DFT results

Q: What does DFT-r2SCAN give for kesterite MgCu2SnSe4?
A: The mean atomic volume is 24.0 Å³/atom.